DFT results

r2SCAN+rVV10 run on BiSbTe3 (P2/m, monoclinic), O_i, alloy with ordered site occupancies finished: d_NN(O–Te) at q = 0 = 1.96 Å, d_NN(O–Sb) at q = -2 = 2.06 Å